First-principles data

compound; space group; system; method; remark; Arrhenius activation energy at 300 °C of the net-transport (not tracer) diffusivity of Nb (along c) [eV]; log10 of the net-transport (not tracer) diffusivity of Nb in cm²/s at 100 °C (along c); log10 of the net-transport (not tracer) diffusivity of Nb in cm²/s at 300 °C (along c); log10 of the net-transport (not tracer) diffusivity of Nb in cm²/s at 400 °C (along c)
tetragonal Al3Nb; I4/mmm; stoichiometric composition, Strukturbericht D0_22; PBEsol + transition-state theory with r2SCAN vibrations; "the same calculation in r2SCAN missed its lab check on diffusion in compounds; leaves out a mechanism that could be faster; a lower path may exist"; 4.95; -66.6; -43.3; -36.8